Calculated properties

Formula, Space group, Functional, Result
V2Ru2PtAu3, Fmmm, SevenNet-l3i5 (machine-learned potential), Debye temperature ΘD from the average sound velocity 234.1 K
Ta2Ca4O9, #176, HSE06, calculated bandgap energy 6.21 eV